orthorhombic Al4Ni2CoIr (Pmmm); GGA-PBEsol; electronic DOS in a window of about ±0.4 eV centered on the Fermi energy: 0.486 states/eV per atom; DOS spin polarization near EF: -2.22 %; max. atomic spin moment ms: 0.434 μ_B; relative energy vs. Pmm2 ordering: 6.512 meV/atom
IBr3 (P-1), at 2 GPa; HSE06+D3; calculated smallest direct gap: 1.957 eV; hole effective mass (harmonic mean over directions): 1.585 m_e
orthorhombic TaLu2LaO7 (Cmcm); GGA-PBEsol; volume: 13.2 Å³/atom
cubic TiZnF6 (Fm-3m); LC-ωPBE; calculated smallest direct gap: 12.34 eV